Simulation summary

NaSr<sub>4</sub>N<sub>2</sub>I<sub>3</sub> (space group R3m)
functional: r2SCAN
E<sub>hull</sub> (compound itself excluded from the hull): 23 meV per atom

LiPt (space group R-3m)
functional: the RPA on formation and cohesion (on PBEsol's orbitals)
formation energy E<sub>f</sub> at the RPA level: -0.58 eV atom⁻¹

Mn<sub>2</sub>Al<sub>3</sub> (space group P4<sub>1</sub>32)
functional: r2SCAN
crystal density: 4.54 g cm⁻³
E<sub>hull</sub> (compound itself excluded from the hull): 92 meV per atom
cohesion energy: 3.65 eV atom⁻¹
N(E<sub>F</sub>): 0.42 per eV per atom

Li<sub>2</sub>MnF<sub>5</sub> (space group P-1)
functional: r²SCAN+rVV10
calculated minimum direct band gap: 1.38 eV

ThPtC6 (space group P-3m1)
functional: r2SCAN
E<sub>form</sub>: -0.24 eV atom⁻¹

Mn<sub>3</sub>FeBeB<sub>3</sub> (space group Pm)
functional: r2SCAN
total magnetic moment per atom: 1.05 Bohr magnetons per atom

YTiTaO6 (space group Pc)
functional: r2SCAN
B<sub>0</sub>: 172 GPa

Ca<sub>2</sub>PbCl<sub>6</sub> (space group R-3m)
functional: DD-RSH-CAM with spin-orbit coupling
calculated band gap: 5.19 eV

Ca4Pd3Pt3Be2 (space group R-3m)
functional: r2SCAN
V/N: 17.4 Å³ per atom

MnFeCo (space group Pnma)
functional: r2SCAN
total magnetic moment per atom: 2.67 Bohr magnetons per atom

Mn<sub>3</sub>Cu<sub>3</sub>GeP<sub>2</sub> (space group P-62m)
functional: r2SCAN
calculated band gap: 0.00 eV

RbKPdS6 (space group C2/m)
functional: r²SCAN+rVV10
V/N: 24.4 Å³ per atom

HfCo<sub>2</sub>P<sub>2</sub> (space group Pnma)
functional: r2SCAN
B<sub>0</sub>: 197 GPa

MnB2O4 (space group C2/c), double counting: following, kelvin: 600
functional: PBEsol+DMFT at 600 K
percentage of magnetic-ion-derived states at the poorer edge of the DMFT gap E<sub>g</sub>, reported as 0 if E<sub>g</sub> is zero or set by a wide band: 61 %

BaInGeH (space group P3m1)
functional: r2SCAN
calculated band gap: 0.57 eV

Li<sub>3</sub>NiF<sub>6</sub> (space group C2/m)
functional: r²SCAN+U
V/N: 10.0 Å³ per atom

beryllium arsenide (Be<sub>3</sub>As<sub>2</sub>) (space group I-42d)
functional: r²SCAN+rVV10
total magnetic moment per atom: 0.00 Bohr magnetons per atom

perovskite-type rubidium niobate (space group Amm2)
functional: HSE06
calculated band gap: 3.76 eV

KLiFe<sub>2</sub>O<sub>4</sub> (space group P-62c)
functional: r2SCAN
largest atom-resolved magnetic moment: 3.48 μ_B
magnetization: 0.00 T
magnetic energy difference ΔE = E<sub>other</sub> − E<sub>FM</sub> (lowest-energy other order): -462.8 meV per magnetic atom

PdAu<sub>2</sub>Bi<sub>3</sub> (space group P6<sub>3</sub>/mcm)
functional: r2SCAN
E<sub>form</sub>: -0.12 eV atom⁻¹

BeGaAsTe (space group R3m)
functional: r²SCAN+rVV10
crystal density: 5.19 g cm⁻³
E<sub>hull</sub> (compound itself excluded from the hull): 14 meV per atom
cohesion energy: 3.56 eV atom⁻¹

Cs<sub>2</sub>LuCl<sub>5</sub> (space group Cmcm)
functional: PBE
V/N: 39.2 Å³ per atom

TlV2O5 (space group Cc)
functional: r2SCAN
largest atom-resolved magnetic moment: 0.62 μ_B
magnetization: 0.00 T
magnetic energy difference ΔE = E<sub>other</sub> − E<sub>FM</sub> (lowest-energy other order): -6 meV per magnetic atom

EuBe<sub>2</sub>Ge<sub>2</sub> (space group I4/mmm)
functional: r2SCAN
total magnetic moment per atom: 1.40 Bohr magnetons per atom

Cs<sub>2</sub>Hg<sub>3</sub>S<sub>4</sub> (space group Ibam)
functional: r²SCAN+rVV10
E<sub>form</sub>: -0.75 eV atom⁻¹

hexagonal europium(III) chloride
functional: r2SCAN
E<sub>form</sub>: -2.27 eV atom⁻¹
expt.: formation enthalpy = -936 kJ/mol (298 K)

PdPt<sub>4</sub>Ga<sub>3</sub> (space group Pbam)
functional: PBE
E<sub>form</sub>: -0.57 eV atom⁻¹

RuBeSi (space group I4mm)
functional: PBE
G: 167 GPa
Young's modulus: 398 GPa

BaSrTaMoO<sub>6</sub> (space group P4/nmm)
functional: r2SCAN
largest atom-resolved magnetic moment: 1.43 μ_B
magnetization: 0.00 T

tetragonal barium molybdate
functional: HSE06, on the structure from r²SCAN+U, of the electrons alone, at long wavelengths
HSE06 refractive index: 1.804
optical birefringence from the HSE06 hybrid functional: 0.008

LiAuC2 (space group P-6m2)
functional: r2SCAN
crystal density: 5.86 g cm⁻³
E<sub>hull</sub> (compound itself excluded from the hull): 450 meV per atom
cohesion energy: 4.87 eV atom⁻¹

N<sub>3</sub>S<sub>4</sub>Cl (space group Cmcm)
functional: r2SCAN
crystal density: 2.01 g cm⁻³
E<sub>hull</sub> (compound itself excluded from the hull): 418 meV per atom
cohesion energy: 3.08 eV atom⁻¹